First-principles data

Task: estimate the DFT-r2SCAN result for Ta2Al [Cmcm].
Answer: cell volume per atom 17.2 Å³ per atom

Q: What does r2SCAN+rVV10 give for CoNiCu4 [P4/mmm]?
A: The cell volume per atom is 11.0 Å³ per atom.